Crystal, Case, Method, Remark, log10 diffusion coefficient (cm²/s) of the defect with charge +1 at T = 100 °C, log10 diffusion coefficient (cm²/s) of the defect with charge +1 at T = 200 °C, log10 diffusion coefficient (cm²/s) of the defect with charge +1 at T = 300 °C, log10 diffusion coefficient (cm²/s) of the defect with charge +1 at T = 400 °C
interstitial H in a non-crystalline In-Ga-Sn mixed oxide (In:Ga:Sn = 4:1:1 by moles of metal), "sample #1, 155 atoms", HISS + transition-state theory with r2SCAN prefactors, "a learned potential made the glass; the activation energy is too high, to judge by measurements on In-Ga-Zn oxides", -19.3, -15.5, -13.0, -11.3
H at an interstitial site in amorphous In-Sn oxide (In:Sn = 5:1 at. ratio), "sample #5, 155 atoms", DD-PBE0 + transition-state theory with r2SCAN prefactors, "a learned potential made the glass; the activation energy is too high, to judge by measurements on In-Ga-Zn oxides", -18.7, -15.2, -12.9, -11.4